First-principles data

Compound & Symmetry & Case & Theory & ΔE_f [eV per atom] \\
\hline
PbSnAsS & P4/nmm & - & r²SCAN & -0.31 \\
Ti2OsPd & P4/mmm & - & GGA-PBE & -0.58 \\
ScW2Rh & P4mm & no spin & r²SCAN & -0.36 \\
trigonal Li₂PbF₆ & #162 & - & HSE & -2.50 \\
cubic Sr₂ScNbO₆ & #225 & - & r2SCANh & -3.42 \\
cubic Si₂O₃F₂ & #199 & - & r²SCAN & -3.14 \\
NH4SnN2I3 & R3m & - & r²SCAN & -0.38 \\
tetragonal zircon BiVO4 & I41/amd & - & GGA-PBE & -1.98 \\
antiperovskite Sc₃SnC & - & - & GGA-PBE & -0.80 \\
tetragonal TlCu₂S₂ & #139 & non-spin-polarized & r²SCAN & -0.35 \\
orthorhombic ZnSiTe₃ & #21 & - & vdW-DF3-opt2 & -0.07 \\
monoclinic Ba₂Cr₂Se₃S & #6 & - & GGA-PBE & -1.23 \\
monoclinic La₂Lu₄O₉ & #12 & - & GGA-PBE & -3.42 \\
monoclinic LuThPt₂ & #11 & - & r²SCAN & -1.37 \\
rhombohedral VWC₂ & #166 & - & r²SCAN & -0.16 \\
C14 WBe2 & P63/mmc & no spin & r²SCAN & -0.32 \\